## Li6Ba2Au in P4mm
r²SCAN+rVV10 results
energy above competing phases: 40 meV/atom

## ScGa3O6 in R3
r2SCAN results
net magnetic moment: 0.00 μB per atom

## RbAgSe in Cmcm
r2SCAN results
net magnetic moment: 0.00 μB per atom

## KSnF3 in Imm2
r2SCAN results
static dielectric constant: 14.8

## CaBeF4 in I41/amd
HSE06 results
calculated band gap: 10.37 eV

## AlSiS4 in C2/m
r2SCAN results
formation energy: -0.81 eV per atom

## Lu2(CN2)3 in R-3c
HSE06 results
calculated band gap: 5.41 eV

## BeB2Se4 in I-42m
r2SCAN results
net magnetic moment: 0.00 μB per atom

## Li2Mg2Se3 in R-3m, temperature: 300, bands: hse06, carriers: holes, doping: 19
AMSET (r²SCAN's bands fitted to HSE06's, with spin-orbit coupling) results
Seebeck coefficient with 10¹⁹ holes per cm³ at 300 K by AMSET: 254 μV/K

## SrPt2Tl4 in P42/mnm
a learned potential, on a structure that the potential relaxed and DFT didn't results
volume by a learned potential, on a structure that it relaxed and DFT didn't: 23.89 Å³ per atom
formation energy by a learned potential, on a structure that it relaxed and DFT didn't: -0.250 eV per atom
energy above rivals by a learned potential, on a structure that it relaxed and DFT didn't: 102 meV per atom

## BiSbI2 in C2/m
r²SCAN+D4 results
density: 6.01 g/cm³
energy above competing phases: 31 meV/atom

## Ba3Pb5S8 in R-3m
r²SCAN+rVV10 results
density-of-states mass of the electrons: 0.49 mₑ
electron mass in the lightest direction: 0.32 mₑ
electron mass in the heaviest direction: 0.34 mₑ
electrons' distance to the next band at their edge: 0.04 eV
density-of-states mass of the holes: 0.21 mₑ
hole mass in the lightest direction: 0.22 mₑ

## Tl2Te3Br in Cmcm
r²SCAN+rVV10, from the optical spectrum results
plasma energy of the free electrons: 6.31 eV

## Ba2AgF6 in I4/mmm
r²SCAN+rVV10 results
calculated band gap: 0.00 eV

## Zn2NF in P41212
r²SCAN+rVV10 results
density: 4.95 g/cm³
energy above competing phases: 3 meV/atom
cohesive energy: 3.28 eV/atom

## Pb(SCN)Cl in Pnma
r²SCAN, of the electrons alone, at long wavelengths results
birefringence: 0.389
refractive index: 2.246

## MoRe2B4C in P3m1
LDA results
depth of absorption at 30.4 nm by TDDFT: 19.9 nm
depth of absorption at 58.4 nm by TDDFT: 5.3 nm
reflectance at 30.4 nm by TDDFT: 0.89 %
reflectance at 58.4 nm by TDDFT: 44.1 %

## Li4AgCl5 in I4/mmm
r²SCAN+rVV10 results
volume: 17.8 Å³ per atom

## Nb5S in Amm2
PBE results
spin polarisation of the current, negative for the minority spin: 0.0 %
ratio of the highest to the lowest plasma frequency: 2.52

## ThAsBr in Pmmn
HSE06 results
calculated band gap: 1.53 eV

## Mg2ZnBN3 in R3m
r²SCAN+rVV10 with independent particles and HSE06's gap results
electronic permittivity by independent particles: 4.21
spread of the onset of absorption between polarisations: 2.87 eV
limiting solar efficiency of a film 500 nm thick: 19.1 %
absorption coefficient at 589 nm: 0.00 per μm

## AlOBr in Pmmn
an independent-particle absorption spectrum (r²SCAN+rVV10, shifted to G0W0's gap) results
Abbe number: 63.0
spread of the onset of absorption between polarisations: 0.61 eV
limiting solar efficiency of a film 500 nm thick: 0.0 %
absorption coefficient at 230 nm: 0.00 per μm
birefringence at 230 nm: 0.227
refractive index at 230 nm: 1.93

## MgBeF4 in I41/a
r2SCAN results
density: 3.36 g/cm³
cohesive energy: 5.09 eV/atom

## CsTl7(TeO3)4 in P1
r²SCAN+rVV10 results
change of the mean refractive index with pressure: 68.89 10⁻³ per GPa
largest acousto-optic figure of merit for longitudinal sound: 233.7 10⁻¹⁵ s³/kg
largest Brillouin figure n⁷p²/ρv: 1097.2 10⁻⁹ m² s/kg

## Sr2LaNi in Cmcm
linear response in PBEsol results
electron-phonon coupling λ: 0.42

## Y2Ni2Sn in Immm
r2SCAN results
resistivity at 300 K: 37.4 μΩ cm

## SrTl2In2 in I4/mmm
PBEsol results
calculated band gap: 0.00 eV

## CsCuZrTe3 in Cmcm
r²SCAN+rVV10 results
volume: 31.9 Å³ per atom

## KCaI3 in Pnma
G0W0 from r²SCAN (with r²SCAN's spin-orbit coupling added) results
calculated least direct gap by G0W0 with spin-orbit coupling: 6.35 eV
calculated excess of the least direct gap over the band gap by G0W0 with spin-orbit coupling: 0.00 eV

## NaSc4P4 in P4/nmm
a learned potential, at 300 K with vibrations, on a structure that the potential relaxed and DFT didn't results
volume at 300 K with vibrations by a learned potential: 21.12 Å³ per atom

## CsTlP2Se6 in Imm2, element: Tl
a learned potential, harmonic, on a structure that the potential relaxed and DFT didn't results
lowest optical phonon at Γ (negative if imaginary) by a learned potential: 21 cm⁻¹
highest phonon at Γ without the LO shift by a learned potential: 507 cm⁻¹
lowest phonon among the waves that double the cell (negative if imaginary) by a learned potential: -8 cm⁻¹
top of the phonon spectrum by a learned potential: 518 cm⁻¹

## TaO2Cl in Cmcm
r²SCAN, of the electrons alone, at long wavelengths results
refractive index: 2.003
birefringence: 0.341